Simulation summary

According to DFT (r2SCAN), a neutral Rh vacancy in CaYRhPd (F-43m) (Rh-rich) has a formation energy E_f of 1.29 eV.

At the DFT (r2SCAN) level, the (011) surface plane of MoPt2-type Pt2W (Pt termination above W) shows a surface energy per unit area of 2.92 J/m2.